Calculated properties

HSE06 predicts that an O-vacancy defect close to the Al2O3 (amorphous)/ZnO(11-20) heterointerface (2.4 Å deep in ZnO, measured from interface 2, 4-fold coordinated by Zn) (remark: one site in one model; a metastable level; not converged with the cell's size; this method missed its lab check; includes rebonding) has a Franck–Condon (vertical) charge transition level, +1 → 0, above the ZnO valence band edge of 2.80 eV, a Franck-Condon shift in the final state of the +1 → 0 charge transition of 1.02 eV, a Franck–Condon (vertical) charge transition level, 0 → +1, above the ZnO valence band edge of 0.64 eV, a Franck-Condon shift in the final state of the 0 → +1 charge transition of 1.14 eV and a 1D configuration coordinate offset ΔQ, charge states +1/0 of 5.2 amu^½ Å.